First-principles data

NbGaCl6 (R-3) / GGA-PBEsol (remark: without LO-TO splitting) / top optical phonon 344 cm-1
1T-MnO<sub>2</sub> (P-3m1) / RPA@PBEsol (remark: doubtful: it includes the strain energy of another functional's geometry) / energy of formation -1.7 eV/atom; vs expt.: MnO2 (phase not stated): formation enthalpy = -123 kcal/mol (298 K)
HgHf2Ti (P4/mmm), on the lattice of MgHf2Ti / r²SCAN+SOC / theoretical band gap 0.0 eV
Sr2CdI6 (C2/m) / rVV10 / bulk modulus 15 GPa
orthorhombic ordered Na<sub>0.5</sub>Li<sub>0.5</sub>Cl (Amm2) / r²SCAN / theoretical band gap 5.8 eV
Hf2N2S (I4/mmm) / r²SCAN+SOC / theoretical smallest direct gap 1.867 eV
hexagonal SrHOI (P6<sub>3</sub>mc), -3% biaxial strain in the (0001) plane / MACE-MPA-0 (machine-learned potential) / energy relative to the unstrained cell 9.723 meV/atom / mean in-plane stress, positive in tension -2.274 GPa
trigonal Al<sub>2</sub>Mg<sub>2</sub>Se<sub>5</sub> (P-3m1) / HSE12s / theoretical smallest direct gap 2.263 eV